DFT results

[r²SCAN+rVV10] NiCuF6(11-20) (space group R-3, rhombohedral), 9.7 Å film: largest single-site spin moment (m_max) = 2.075 Bohr magnetons
[HSE] melilite-type Ba2CuGe2O7: largest single-site spin moment (m_max) = 0.780 Bohr magnetons
[r²SCAN+rVV10] La2FeSnO6(11-20) (space group R-3, rhombohedral), 8.7 Å film (remark: not the ground state): largest single-site spin moment (m_max) = 3.878 Bohr magnetons
[vdW-DF-cx] CrBr2 (space group P42/mnm), (001) surface, 5.6 Å film: largest single-site spin moment (m_max) = 4.258 Bohr magnetons
[rMS-RPBEl] LiVF4(010) (space group Cmmm, orthorhombic), 10.0 Å film: largest single-site spin moment (m_max) = 1.897 Bohr magnetons
[r²SCAN+D3(BJ)] Y2I3 (space group C2/m, monoclinic), neutral V(Y) (9-fold site), 30-atom cell: largest single-site spin moment (m_max) = 0.550 Bohr magnetons
[AK13] manganese(II) carbodiimide (space group R-3m, rhombohedral): largest single-site spin moment (m_max) = 4.553 Bohr magnetons
[GGA-PBEsol] SrRuAlO6 (space group P312), (11-20) surface, 5.0 Å film: largest single-site spin moment (m_max) = 0.356 Bohr magnetons
[HSE06+D3(BJ)] DySBr (space group Pmmn, orthorhombic): largest single-site spin moment (m_max) = 4.990 Bohr magnetons
[GGA-PBEsol] Mn3Ga4(10-11) (space group R-3m, rhombohedral), 3.5 Å film: largest single-site spin moment (m_max) = 3.333 Bohr magnetons
[r²SCAN+rVV10] MgMoF6 (space group P-31c, trigonal), molybdenum-site vanadium, 1 in 6 (remark: doubtful: the run may have ended in a false, metastable or unconverged electronic or spin state): largest single-site spin moment (m_max) = 1.247 Bohr magnetons
[r²SCAN+rVV10] Mg15AuC24 (space group Cm): largest single-site spin moment (m_max) = 0.179 Bohr magnetons